Computed values

| compound | symmetry | case | method | remark | result |
|---|---|---|---|---|---|
| reaction AlH2(N(CH3)2)* → AlH2* + N(CH3)2* on Al-terminated θ-CuAl2(001) | - | - | optB88-vdW//rev-vdW-DF2 | this method puts whole depositions too far uphill | energy change of the surface reaction, each species adsorbed on its own 0.50 eV |
| theta-alumina | - | F–vacancy complex (F_{O}–V_{O}), ground-state configuration in each charge state | DD-r2SCAN | not checked against measurements | trap level E_t − E_v (+1/0) 7.05 eV; d(E_T − E_V)/dp, +1/0 level 11 meV/GPa; pressure coefficient of the energy separation from the (+1/0) level up to the CBM 35 meV/GPa |
| HfF4(100) + 1 HfF4 unit | - | ligand transfer F* + HCl → Cl* + HF, which hands Cl to the added Hf atom (originally bonded to 6 F), periodic surface cell, 1.52 nm² in area | rev-vdW-DF2//r2SCAN+rVV10 | not checked against measurements | E_ads of the reactant prior to reaction (more negative = stronger binding) -0.50 eV; overall reaction energy, separated reactants to separated products 0.28 eV; energy of the adsorbed product state with respect to the separated reactants -0.17 eV; product desorption energy 0.45 eV |
| near-interface Ge dangling bond with three Ge back-bonds at GeO2/Ge(001) | - | at a depth of 0.8 Å in the Ge from interface 1 | HSE06 | one site in one model; this method missed its lab check | isotropic hyperfine coupling constant A_iso of the 73Ge nucleus with the most spin density, charge state 0 -139.7 MHz |
| SiCl2_ad → SiCl_ad + Cl_ad on RhSi(011) (MnP-type, Si-terminated, axes b < a < c) | - | - | harmonic transition-state theory on rev-vdW-DF2 | this method missed its lab check on barriers | 200 °C forward rate constant, log10(k/s⁻¹) 9.8; 300 °C forward rate constant, log10(k/s⁻¹) 10.4; 400 °C forward rate constant, log10(k/s⁻¹) 10.7; log10 of the reverse rate coefficient in s⁻¹ per surface site at 300 °C, for unit coverages of the reacting species 9.6; log10 of the fraction of gas-phase collisions with the surface that lead to reaction at 300 °C 0.0 |
| isolated Sb⁰–Pt⁰ atom pair | - | zero of energy at infinitely separated atoms, lowest electronic state obtained | scalar-relativistic PBE0 | not checked against measurements | E_int at R = 0.9 Å 505.4 eV; E_int at R = 1 Å 320.2 eV; E_int at R = 1.1 Å 205.6 eV |
| 2×1-reconstructed (100) face of germanium with each row consisting of identically oriented OH–Ge–Ge–H dimers | - | gain peak (mostly the antisymmetric C-H stretch of CH3 bonded to C; the higher in wavenumber of 2 such) in the infrared difference spectrum (after less before, reacting groups only, field normal to the surface, 20 cm-1 line width) of the step O-H* + Hf(NEtMe)4 → O-Hf(NEtMe)3* + HNEtMe, computational cell 1.3 nm² in area | r2SCAN+rVV10 | not checked against measurements; this method's intensities are noisy on Si and Ge, and weak ones by twofold or more; the product may have lower forms | increase in infrared intensity per cell (equivalent single line of the same height) 30 km/mol |
| bare Mo(110) | - | reaction Mo(PhEt)2 → Mo(PhEt)* + PhEt* (Mo(PhEt)2 = bis(ethylbenzene)molybdenum) at a full inhibitor layer of butanethiol (bound by BuSH → C4H9S* + ½ H2; 5.9 per nm²), 1.54 nm² cell, gas at 10 Pa | transition-state theory on r2SCAN+rVV10 | not checked against measurements; a surface atom is drawn up, over an unknown barrier; from a constrained structure, not a true saddle; the top may be a constrained point on the way into the layer; with estimated vibrations | log10 of the pre-exponential factor for the reaction from the adsorbed state in s⁻¹ at 250 °C 12.5; log10 of the forward rate constant from the adsorbed state (s⁻¹) at 250 °C -77.7 |
| WF5⁺ + H + 2e⁻ channel in electron ionization of gaseous WHF5 | - | - | CCSD(T)//ωB97X-D3(BJ) | not checked against measurements | thermochemical onset at 0 K 11.10 eV |
| amorphous In-Ga-Zn oxide (In:Ga:Zn = 3:1:2) | - | Zn atom (bonded to 6 O at 2.05 to 2.42 Å), defect-free, quenched sample 6 | r2SCAN with semicore states | such values missed their lab check; a learned potential made the glass | nuclear quadrupole coupling constant C_Q of ⁶⁷Zn 12.7 MHz |
| α-cristobalite SiO2(101) with single silanols (one OH per surface Si) at 4.9 per nm² | - | reaction O-H* + MoOCl4 → O-MoCl4(OH)* (addition across a double bond), slab model with a 1.63 nm² lateral cell | transition-state theory on ωB97M-V//r2SCAN+rVV10 | not checked against measurements; a higher saddle may lie on the way | log₁₀ of the rate of crossing the barrier from the gas, per free site, in s⁻¹, at p = 1 Torr and T = 100 °C -3.6; log₁₀ of the rate of crossing the barrier from the gas, per free site, in s⁻¹, at p = 1 Torr and T = 200 °C -2.8; log₁₀ of the rate of crossing the barrier from the gas, per free site, in s⁻¹, at p = 1 Torr and T = 300 °C -2.3; log₁₀ of the rate of crossing the barrier from the gas, per free site, in s⁻¹, at p = 1 Torr and T = 400 °C -1.9; log₁₀ of the first-order rate constant for reaction from the adsorbed state, in s⁻¹, at 100 °C -3.2; log₁₀ of the first-order rate constant for reaction from the adsorbed state, in s⁻¹, at 200 °C 0.1 |
| amorphous InGaZnO4 with a low mass density of 5.53 g cm⁻³ | - | Zn atom (bonded to 4 O; 3.31 Å from the defect) at an O vacancy holding one H (charge +1; as H on metal; the missing O was bonded to 3 In and 1 Zn; nearest metals In at 1.8 Å, In at 2.5 Å, In at 2.8 Å, In at 2.9 Å and Zn at 3.0 Å) | r2SCAN | such values missed their lab check; a learned potential made the glass | nuclear quadrupole coupling constant C_Q of ⁶⁷Zn -25.3 MHz; electric field gradient asymmetry parameter 0.73 |
| gas-phase conversion of CuI to Cu(NH2NH) via protonolysis by N2H4 with release of HI | - | - | collision-limit rate theory on r2SCAN-D4//ωB97X-D3(BJ) | the same calculation in ωB97M-V missed its lab check on rates; no saddle was found, and the real rate may be far lower; the pair may be trapped as a complex | log10 of an upper bound on the high-pressure-limit rate coefficient in cm³ molecule⁻¹ s⁻¹ at 100 °C -31.3; log10 of an upper bound on the high-pressure-limit rate coefficient in cm³ molecule⁻¹ s⁻¹ at 200 °C -26.6; log10 of an upper bound on the high-pressure-limit rate coefficient in cm³ molecule⁻¹ s⁻¹ at 300 °C -23.4; log10 of an upper bound on the high-pressure-limit rate coefficient in cm³ molecule⁻¹ s⁻¹ at 400 °C -21.2 |
| C54 TiSi2(001) / about 10 Å of melt-quenched TiN / C54 TiSi2(001) junction | - | the lowest in energy of 3 small samples, listed from the bottom up, close-packed rows parallel, with a the shortest axis and c the longest | r2SCAN | a learned potential made the glass | mean net Bader charge on interlayer N -1.77 e; mean net Bader charge on interlayer Ti 1.65 e |
| Ni vacancy on Ni/Si-terminated δ-Ni2Si(001) | - | lowest-energy termination, no surface reconstruction | r2SCAN | this method missed its lab check on pure metals' adatoms; a lower form of the defect may exist; this ideal face wouldn't be stable in equilibrium | barrier height for migration along the [010] direction 0.81 eV; sum of formation and migration energies for diffusion along [010], stoichiometric composition at 300 °C 1.26 eV |
| gas-phase reaction CH2CHC(O)CHCHCCH → CHCCHCHCO + CH2CH | - | - | RPBE//PBE0-D3(BJ) | not checked against measurements | molar enthalpy of reaction at 298 K 309.4 kJ mol⁻¹ |
| wurtzite aluminum nitride | - | substitutional Re impurity at the Al site (Re_{Al}), defect charge +2, spin moment 2 μ_B, concentration 1·10²⁰ cm⁻³, neglecting scattering by free electrons and holes | PBEsol (partly with r2SCAN force constants) + T-matrix and Boltzmann transport | the same calculation in r2SCAN missed its lab check on dopants that give free carriers; the defect's scattering is probably a little low; leaves out scattering by the defect's spin or reorientation | lattice thermal conductivity perpendicular to the c axis at 300 K 89.9 W/(m K); lattice contribution to the thermal conductivity in the c direction at 300 K 92.5 W/(m K) |
| Si3Ge (P-4m2) with B on 12.5% of the Ge sites (1.5×10²¹ cm⁻³) | - | ordered alloy, periodic array of neutral dopants, at the undoped r2SCAN lattice, no spin-orbit coupling | HSE06 on r2SCAN geometries | not checked against measurements | M_rms·V_cell for dopant scattering of holes (q = 0.81 Å⁻¹, states 0.34 eV from E_v) 30 eV Å³ |
| oxidation of the Si-Si bond in the silicon cluster model SiH(SiH3)2-SiH3 by aqueous H2O2/HCl | - | 3 extra explicit H2O, preassociated etchant at 1 mol/L, concerted oxidation | PBE0-D3(BJ)/SMD//B3LYP-D4 | this method missed its lab check | Gibbs free energy of the reactant complex relative to the separated reactants at 25 °C 32.0 kJ mol⁻¹; Gibbs energy of the transition state relative to the separated reactants (2 Si-O bonds form, Si-Si breaks, O-O breaks and H transfer, 25 °C) 127.9 kJ/mol; Gibbs free energy of the product complex relative to the separated reactants at 25 °C -432.4 kJ mol⁻¹ |
| appearance of I⁺ from gaseous SnClI3 under electron impact (co-products: SnClI2 + 2 e⁻) | - | - | B2GP-PLYP-D3(BJ)//ωB97X-D3(BJ) | not checked against measurements | thermochemical onset at 0 K 12.60 eV |
| gaseous 4-FC6H4NH2⁺ | - | doublet, cation of: 4-fluoroaniline | ωB97X-D3(BJ) | - | N–H bond length 1.012 angstrom; N–C bond length 1.329 angstrom; shortest distance between two bonded carbon atoms 1.370 angstrom; greatest internuclear distance between two C atoms bonded to each other 1.439 angstrom; C–H bond length 1.093 angstrom; C–F bond length 1.312 angstrom |
| wurtzite GaN | P63mc | interstitial H next to interstitial N, charge +1, spin 1/2, about C1 symmetry, nucleus: Ga with 4 N at 1.95 to 1.97 Å, 2.91 Å from the atom with the most spin | HSE06 | the isotropic part lacks core polarization | ⁶⁹Ga isotropic hyperfine coupling -13.2 MHz; axial hyperfine coupling constant b of ⁶⁹Ga (with A∥ = a + 2b) 0.84 MHz |
| the aqueous oxidation of the Si-Si bond of Si(SiH3)3-SiH3 (a cluster model of silicon) by H2O2 | - | 3 further explicit waters, etchant at 1 mol/L, multistep oxidation | PBE0-D3(BJ)/SMD//B3LYP-D4 | this method missed its lab check; the change with temperature is unreliable | per-bond log10 TST rate (rate in s⁻¹) for 1 M etchant at T = 80 °C -5.9 |
| gas-phase DEA reaction SiCl2(NH3) + e⁻ → SiCl(NH3) + Cl⁻ | - | - | r2SCAN-D4//ωB97X-D3(BJ) | not checked against measurements | thermochemical onset at 0 K 0.82 eV |